compound; case; functional; remark; Rh 3d5/2 core-level binding energy relative to EF (calibrated against one experimental peak) [eV]; Rh 3d5/2 chemical shift referenced to the substrate's own Rh 3d5/2 line [eV]
bare Rh(111); "surface Rh atom (bonded to 9 Rh, and to O of the adsorbate; 0.1 Å above the adsorbate-free surface's top heavy atom; one of 3 alike) beside the adsorbed product of the step OH* → O* + H* (earlier: OH is adsorbed alone), coverage 1.01 per nm²"; RPBE ΔSCF on r²SCAN+rVV10 geometries; the product may have lower forms; 307.10; -0.12